Calculations on CsAlAs2O7 (P21/c) with r2SCAN+rVV10 yield a density of 4.43 g/cm³, an energy above competing phases of -8 meV/atom and a cohesive energy of 4.79 eV/atom. With r2SCAN+rVV10, we obtain for Pb(PF6)2 (P-4m2) a density of 3.93 g/cm³, an energy above competing phases of 30 meV/atom and a cohesive energy of 4.18 eV/atom. With r²SCAN, we obtain for Sc3N2S (P63/mmc) a density of 4.05 g/cm³, an energy above competing phases of 21 meV/atom, a cohesive energy of 6.24 eV/atom and a states at Fermi level of 0.21 per eV per atom. With r²SCAN, we obtain for TaNbSn (Fdd2) a density of 11.36 g/cm³, an energy above competing phases of 42 meV/atom, a cohesive energy of 5.94 eV/atom and a states at Fermi level of 0.62 per eV per atom. Calculations on half-Heusler VRuSb (F-43m) with r²SCAN yield a density of 8.39 g/cm³, an energy above competing phases of 14 meV/atom and a cohesive energy of 4.82 eV/atom. Calculations on Ti3Mo3Ge2 (R32) with r2SCAN+rVV10 yield a density of 7.88 g/cm³, an energy above competing phases of 58 meV/atom, a cohesive energy of 5.54 eV/atom and a states at Fermi level of 0.80 per eV per atom. Calculations on KLiHfTe3 (Pnma) with r²SCAN yield a density of 5.30 g/cm³, an energy above competing phases of -7 meV/atom and a cohesive energy of 3.75 eV/atom. Calculations on LiAs3O4Cl2 (Cc) with r2SCAN+rVV10 yield a density of 3.80 g/cm³ and a cohesive energy of 3.86 eV/atom. With r2SCAN+rVV10, we obtain for RbCaAs (P4/nmm) a density of 3.23 g/cm³, an energy above competing phases of -90 meV/atom and a cohesive energy of 3.08 eV/atom. With r²SCAN, we obtain for PtAlSe (P21/c) a density of 8.90 g/cm³ and a cohesive energy of 4.70 eV/atom. Calculations on Cs2LaF5 (I-4m2) with r²SCAN yield a density of 4.05 g/cm³ and a cohesive energy of 4.78 eV/atom. Calculations on Chevrel phase LiMo6S8 with r²SCAN yield a density of 5.10 g/cm³, an energy above competing phases of 28 meV/atom, a cohesive energy of 4.82 eV/atom and a states at Fermi level of 0.52 per eV per atom. Calculations on RuSn2 (Fm-3m) with GGA-PBE yield a density of 8.56 g/cm³, an energy above competing phases of 147 meV/atom, a cohesive energy of 4.39 eV/atom and a states at Fermi level of 0.90 per eV per atom. With r²SCAN, we obtain for LaSbS (I4/mmm) a density of 6.07 g/cm³, an energy above competing phases of 16 meV/atom, a cohesive energy of 4.96 eV/atom and a states at Fermi level of 0.10 per eV per atom. With GGA-PBE, we obtain for ScRh2Sn (Fm-3m) a density of 9.14 g/cm³, an energy above competing phases of -129 meV/atom, a cohesive energy of 5.54 eV/atom and a states at Fermi level of 1.19 per eV per atom. With r²SCAN, we obtain for holmium(III) oxide (C2/m) a density of 9.36 g/cm³ and an energy above competing phases of 30 meV/atom. Experimentally, Ho2O3 (Ia-3) has a density of 8.41 g/cm³.